DFT results

Crystal; Symmetry; Case; Theory; Remark; Result
TiAgAl5; P4/mmm; -; r2SCAN; -; volume 17 Å³ per atom
NbVRu2 intermetallic; P4/mmm; -; PBEsol; -; bulk modulus 261 GPa
Ca3SeC3; P-6m2; -; r2SCAN; without LO-TO splitting; top optical phonon 1734 cm⁻¹
PdLiIn2; Fm-3m; -; r2SCAN; -; energy of formation -0.5 eV per atom
CsScS2 (cesium scandium sulfide); P63/mmc; -1.5% [1-100] uniaxial strain; rVV10; -; volume 26 Å³ per atom
ordered Mg0.4Hg0.2Zn0.4Te; R3m; 0.5 GPa; LDA; -; calculated smallest direct gap 0.759 eV
CaVZnF6 (calcium vanadium zinc fluoride); P312; -; r2SCAN; -; volume 13 Å³ per atom
Hg4Zn2S3Se3; P3m1; -2.25% biaxial strain in the (0001) plane; PBEsol; -; lowest optical phonon at the zone centre (negative if imaginary) 15.82 cm⁻¹